Calculated properties

r2SCAN+rVV10 run on rhombohedral AsCuSeTe (space group R3m) finished: formation enthalpy = 0.0 eV/atom
r2SCAN run on monoclinic Ag₂Pd₈Y (space group C2/m) finished: ε″ (interband, 3 eV) = 12, ε″ (interband, 5 eV) = 5.6
r2SCAN run on orthorhombic Au₂LaNi (space group Cmcm) finished: elastic constant C44 = 33.4 GPa, elastic constant C55 = 54.3 GPa, elastic constant C66 = 32.2 GPa
r2SCAN shifted to the HSE06 gap run on tetragonal F₂OSn₂ (space group P4₂/nmc) finished: static refractive index n(0) = 2.15, ion-clamped dielectric constant = 4.64, real part of the complex refractive index at 589 nm = 2.27, long-wavelength refractive-index anisotropy = 0.017, birefringence at 589 nm = 0.015, V_d = 13
r2SCAN+U run on orthorhombic CuF₆Sr₂ (space group Pba2) finished: mean atoms-in-molecules (AIM) basin volume for Sr = 16.2 Å³, mean atoms-in-molecules (AIM) basin volume for Cu = 10.8 Å³, mean atoms-in-molecules (AIM) basin volume for F = 15.1 Å³
r2SCAN+rVV10 run on triclinic C₂₄H₂₂Cl₂N₄O₆ (space group P1̄) finished: mean atoms-in-molecules (AIM) basin volume for C = 9.1 Å³, mean atoms-in-molecules (AIM) basin volume for H = 5.5 Å³, mean atoms-in-molecules (AIM) basin volume for O = 14.9 Å³, mean atoms-in-molecules (AIM) basin volume for N = 13.0 Å³, mean atoms-in-molecules (AIM) basin volume for Cl = 28.7 Å³
r2SCAN run on cubic HfO₆RhSr₂ (space group Fm3̄m) finished: absorption cross section per unit volume of a small sphere in water from 400 to 700 nm = 2.6 μm²/μm³, absorption cross section per unit volume of a small sphere in water from 700 to 1350 nm = 1.3 μm²/μm³
r2SCAN run on tetragonal Co₃Ga₁₆Gd₄ (space group P4/mmm) finished: B_0 = 95 GPa
HSE06 run on triclinic C₂Cl₉Pr₅ (space group P1̄) (remark: 4f levels left out) finished: calculated band gap = 2.2 eV
r2SCAN+U run on NiMn2V3(PO4)6 (space group R3) finished: site-projected magnetic moment of Ni = 1.72 μ_B
r2SCAN+rVV10 run on orthorhombic Cd₃Se₂Te (space group Fdd2) finished: elastic constant C11 = 72.9 GPa, elastic constant C12 = 31.7 GPa, elastic constant C13 = 44.6 GPa, elastic constant C22 = 73.2 GPa, elastic constant C23 = 44.6 GPa, elastic constant C33 = 60.5 GPa
r2SCAN run on NiPd3 (space group I4/mmm) finished: free-carrier plasma frequency = 5.54 eV, rms electron group velocity at E_F = 3.91 ×10⁵ m/s, interconnect figure of merit ρλ = 8.07 ×10⁻¹⁶ Ω m², lowest Drude plasma frequency = 5.33 eV, ω_p,max = 5.64 eV, ρ × λ (best axis) = 7.49 ×10⁻¹⁶ Ω m²
r2SCAN+rVV10 run on TlAgTe (space group Pnma) finished: m_e* = 0.23 m_0
r2SCAN run on RuTeSe (space group P21/c) finished: effective mass of electrons along the crystallographic b axis = 0.61 m_0, effective mass of electrons at an angle of 8° to [101̄] = 0.99 m_0, effective mass of electrons at an angle of 8° to [101] = 1.3 m_0
r2SCAN+rVV10 run on La4SnBiO (space group Cmcm), 119Sn Mössbauer spectrum finished: isomeric shift of Sn referred to CaSnO₃ or SnO₂ = 1.84 mm/s, Sn quadrupole splitting = -0.26 mm/s, V_zz at the Sn nucleus = 3.03 ×10²¹ V/m², η of the EFG at Sn = 0.53
r2SCAN run on orthorhombic AgP₂Pt₅ (space group Immm) finished: calculated band gap = 0.0 eV
r2SCAN run on monoclinic AuPd₃Sr₆ (space group P2₁/m) finished: ρλ product along the least favorable axis = 65.5 ×10⁻¹⁶ Ω m²
r2SCAN+rVV10 run on monoclinic BaGeS₄Si (space group P2₁/m) finished: V_zz at the Ba nucleus = 3.90 ×10²¹ V/m², η of the EFG at Ba = 0.87, absolute value of eQV_zz/h at the barium nucleus = 22.2 MHz, max. NQR freq. (Ba) = 12.4 MHz, V_zz at the Ge nucleus = -11.5 ×10²¹ V/m², η of the EFG at Ge = 0.35
r2SCAN+rVV10 run on Y3CTe2 (space group C2/c) finished: free-carrier plasma frequency = 2.90 eV, rms electron group velocity at E_F = 4.61 ×10⁵ m/s, interconnect figure of merit ρλ = 28.3 ×10⁻¹⁶ Ω m², lowest Drude plasma frequency = 2.04 eV, ω_p,max = 3.31 eV, ρ × λ (best axis) = 22.1 ×10⁻¹⁶ Ω m²
r2SCAN run on Nb2AuAl (space group P4/mmm) finished: hyperbolic bandwidth = 0.00 eV, mean interband ε″ (800–2500 nm) = 39
r2SCAN+U run on orthorhombic CaO₈Sb₂V (space group Cmmm) finished: net magnetic moment μ = 0.0 μ_B/atom
r2SCAN run on monoclinic Ba₂Ge₁₂O₂₇Sr (space group C2) finished: c-axis hole effective mass = 1.9 m_0
r2SCAN+rVV10 run on cubic Br₆Fr₂Re (space group Fm3̄m) finished: nearest-neighbour Re–Br distance = 2.53 Å, nearest-neighbour Fr–Br distance = 3.81 Å
r2SCAN run on orthorhombic BaNiSn (space group Pnma) finished: density of states at the Fermi energy including spin-orbit interaction = 0.68 per eV per atom